Simulation summary

V2WO8 [Cm] | r2SCAN meta-GGA | ρ 4.81 g/cc | energy relative to competing phases 23 meV/atom | energy of cohesion 6.03 eV atom⁻¹
Cs2H(SH) [P4mm] | r²SCAN+rVV10 | ρ 3.70 g/cc | energy relative to competing phases 103 meV/atom | energy of cohesion 2.53 eV atom⁻¹
MgZnGeTe3 [R3m] | r²SCAN+rVV10 | ρ 5.07 g/cc | energy relative to competing phases 64 meV/atom | energy of cohesion 2.99 eV atom⁻¹
cesium germanium iodide [Cmc2_1] | r²SCAN+rVV10 | ρ 4.63 g/cc | energy of cohesion 2.77 eV atom⁻¹